{"formula": "amorphous phase of InGaZnO4 (3 K/ps quench)", "case": "O atom (bonded to 1 In and 2 Ga; 3.04 Å from the defect) at an O vacancy (charge 0; the missing O was bonded to 3 In and 1 Zn; nearest metals In at 1.4 Å, In at 2.0 Å, In at 2.7 Å, Zn at 2.7 Å and Ga at 3.1 Å)", "xc": "LAK on r²SCAN geometries", "remark": "such values missed their lab check; a learned potential made the glass; it may ionize in a larger cell", "C_Q(¹⁷O) [MHz]": 5.38}